Calculated properties

trigonal Ba2SrHf2SnO9 (#164) by r2SCAN → formation energy -3.3 eV per atom
BiCdO2I (Cmcm) by r²SCAN+D4 → formation energy -1.2 eV per atom
monoclinic KAgC2O5 (#15) by r²SCANh → formation energy -1.3 eV per atom
orthorhombic SrLaO2Cl (#63) by r²SCAN+rVV10 → formation energy -3.3 eV per atom
hexagonal EuHg3 (#194) by r2SCAN → formation energy -0.4 eV per atom
orthorhombic BaThO3 (#62) by LDA → formation energy -3.7 eV per atom
Cs2AgBiF6 (Fm-3m) by r²SCAN+rVV10 → formation energy -2.5 eV per atom
cubic CsSr3GeCl3 (#221) by HSEsol → formation energy -1.7 eV per atom
RbInMo2O8 (P-3) by r2SCAN → formation energy -2.1 eV per atom
tetragonal Ni3SiH (#127) by r2SCAN → formation energy -0.3 eV per atom
orthorhombic Sc2ZrFe (#63) by LDA → formation energy -0.1 eV per atom
tetragonal BaAgSeF (#129) by HSE06 → formation energy -2.2 eV per atom